crystal; space group; case; measured; theory; remark; result
monoclinic VTeS; P2/m, No. 10; ISPIN = 1; -; r²SCAN; -; density of states within about 0.4 eV of the Fermi level 0.625 states/eV per atom
trigonal NbTaMn4O9; P3c1, No. 158; -; -; r²SCAN; -; net moment 1.3 μB per atom
zinc-blende InP; F-43m; +4.5% shear strain between [001] and [110]; unstrained InP (cubic (-43m), F-43m): band gap = 1.35 eV; r2SCANh; -; calculated band gap 1.4 eV
hexagonal ordered GaTe0.5Se0.5; P-6m2, No. 187; -; -; BLYP+D3(BJ); doubtful: it relaxed to a cell whose proportions differ from the given one's by over 8%; energy of formation -0.5 eV per atom
triclinic IrSc2Lu4O12; P1, No. 1; -; -; r2SCAN+rVV10; -; calculated band gap 0.8 eV
monoclinic Ga2InNAsP; Pm, No. 6; -; -; MS0; -; calculated band gap 0.0 eV
orthorhombic sodium tellurate; Cmcm, No. 63; -; Na2TeO4 (orthorhombic, Pbcn): density = 4.28 g/cm³ (measured density); PBEsol; -; "density 3.632 g/cm³; mean distance to the nearest neighbour 1.970 Å; lattice constant a 6.240 Å; lattice constant b 9.707 Å; lattice constant c 7.173 Å; mean distance from the Te site to its 4 nearest neighbours 1.837 Å"
eta-Cu2In; P63/mmc; -; -; LAK; -; density of states within about 0.2 eV of the Fermi level 0.162 states/eV per atom